Simulation summary

A neutral O self-interstitial (O_i) in AgBiW2O8 [C2/m] (pure-element reservoirs, 24-atom supercell) was studied in HSE06 (remark: doubtful: it includes the strain energy of another functional's geometry), where its formation enthalpy equals 1.51 eV.
A neutral C vacancy (V_C) in Ti3AuC [Pm-3m] (pure-element reservoirs, 40-atom supercell) was studied in PET-OMAD-S (machine-learned potential), where its formation enthalpy equals 2.62 eV.
A neutral Ti interstitial in Ba2TiNbO6 [P4/mmm] (30-atom cell, from the pure elements) was studied in optB88-vdW (remark: doubtful: it includes the strain energy of another functional's geometry), where its formation enthalpy equals 5.46 eV.
A neutral Ru vacancy (V_Ru) in Y3Ru2Al9 [Immm] (pure-element reservoirs, 28-atom supercell) was studied in r2SCAN+rVV10 (remark: doubtful: it includes the strain energy of another functional's geometry), where its formation enthalpy equals 2.49 eV.
Within HSE06, a neutral S-on-Te antisite (site 1 of 2) in Zn8S5SeTe2 [P3m1] (64-atom cell, from the pure elements) is found to have a formation enthalpy of -1.02 eV.
Within GGA-PBEsol, a neutral Al vacancy (V_Al) (site 2 of 2) in In3GaAl2P6 [Pm] (pure-element reservoirs, 24-atom supercell) (remark: doubtful) is found to have a formation enthalpy of 4.70 eV.
Within WC, a neutral H interstitial in InGa2Al5N8 [C222] (32-atom cell, from the pure elements) (remark: doubtful: it includes the strain energy of another functional's geometry) is found to have a formation enthalpy of 2.43 eV.
Within r2SCAN+rVV10, a neutral Pd vacancy (V_Pd) (site 4 of 4) in ordered PdTe1.25S0.75 [P3m1] (pure-element reservoirs, 36-atom supercell) is found to have a formation enthalpy of 1.09 eV.
A neutral Hg self-interstitial (Hg_i) in CdHg6Te7 [P1] (pure-element reservoirs, 28-atom supercell) was studied in PBEsol+D3(BJ) (remark: doubtful: it includes the strain energy of another functional's geometry), where its formation enthalpy equals 1.10 eV.
Within r²SCAN, a neutral As-on-P antisite defect (As_P) (site 2 of 3) in Al6P3As2Sb [Cm] (pure-element reservoirs, 72-atom supercell) is found to have a formation enthalpy of 0.14 eV.
Within HSE06, a neutral Nb vacancy (V_Nb) in TiNbGa6 [P4/mmm] (pure-element reservoirs, 32-atom supercell) (remark: doubtful: it includes the strain energy of another functional's geometry) is found to have a formation enthalpy of 1.95 eV.
A neutral Zn vacancy (next to 6 Al and 3 Mg) in MgZnAl [P31m] (27-atom cell, from the pure elements) was studied in GGA-PBEsol, where its formation enthalpy equals 0.95 eV.